Simulation summary

trigonal PrLi3Sb2 [P-3m1], Mössbauer hyperfine parameters of 121Sb by r2SCAN => isomer shift against InSb (Sb) 1.56 mm/s, quadrupole coupling (Sb) -0.43 mm/s, field gradient Vzz (Sb) 0.99 ×10²¹ V/m², field gradient's asymmetry (Sb) 0.00